DFT results

Crystal & Space group & System & Theory & Remark & Result \\
\hline
Al2In5P4Sb3 & Cm, no. 8 & neutral In on the Al site (In_Al) (next to 4 P), cell size N_atoms = 42 & HSE & - & computed gap between filled and empty levels 0.166 eV \\
BaCuZn2 & R3m & (11-20) surface, 8.6 Å film & GGA-PBEsol & - & work function 3.05 eV \\
CaSr3N2H2 & R-3m, no. 166 & - & PET-OMAD-S (machine-learned potential) & - & transverse speed of sound in a polycrystal 2.947 km/s; elastic Debye temperature 368.4 K \\
Sn3O4 & Pbam & neutral O vacancy (site 2 of 2), 42-atom cell, Sn-rich & DFT-LDA & doubtful: it includes the strain energy of another functional's geometry & defect formation energy 1.58 eV \\
TaHf3Se8 & P-3m1, no. 164 & neutral Ta on the Hf site (Ta_Hf) (site 1 of 2), cell size N_atoms = 36 & r2SCAN+D3(BJ) & - & density of states within about 0.4 eV of the Fermi level 0.311 states/eV per atom \\
CuCa2N2 & I4/mmm, no. 139 & neutral N on the Cu site (N_Cu), 25-site supercell, all Δμ = 0 relative to the elemental phases & GGA-PBEsol & - & defect formation energy -0.88 eV \\
B2 cobalt aluminide & Pm-3m, no. 221 & Co-site As (As_Co), 1 out of 16 & SevenNet-0 (machine-learned potential) & - & substitution energy 1.94 eV \\
MoW3Se4Te4 & P-6m2, no. 187 & Mo-site Ta (Ta_Mo), 1 out of 4 & HSE & doubtful: it includes the strain energy of another functional's geometry & substitution energy -0.74 eV \\
Y4Ba4SbAs3 & Amm2, no. 38 & - & vdW-DF-C09 & doubtful: it includes the strain energy of another functional's geometry & energy of mixing from BaYAs and BaYSb in the I4/mmm structure 10.15 meV/atom \\
Cu3Ru4O12 & Im-3, no. 204 & O-site P (P_O), 1 out of 24 & HSE & - & substitution energy 1.60 eV \\
Nb5Ta2 & I4/mmm, no. 139 & neutral Nb-site vacancy (V_Nb) (site 3 of 3), cell size N_atoms = 35 & r²SCAN & - & density of states within about 0.4 eV of the Fermi level 1.308 states/eV per atom \\
Ga4InP2Sb3 & R3m, no. 160 & (11-20) facet, 4.2 Å thick & r²SCAN & - & ionization energy 5.31 eV \\
rocksalt calcium oxide & Fm-3m, no. 225 & Ca-site Ir (Ir_Ca), 1 out of 16 & SCAN & - & net spin moment of the cell 1 μB; largest spin moment on one atom 0.760 μB \\
Cd3BeS4 & P-43m, no. 215 & S-site P (P_S), 1 out of 16 & r²SCAN & - & computed widest gap near the Fermi level 1.790 eV; computed gap between filled and empty levels 0.000 eV \\
AlCuRu4Mo2 & R-3m, no. 166 & - & GGA-PBEsol & - & volume 13.7 Å³/atom \\
BiInO4 & Cmmm, no. 65 & O-site S (S_O) (next to 2 Bi and 1 In), 1 out of 16 & HSE & doubtful: the cell isn't fully relaxed & substitution energy 2.81 eV \\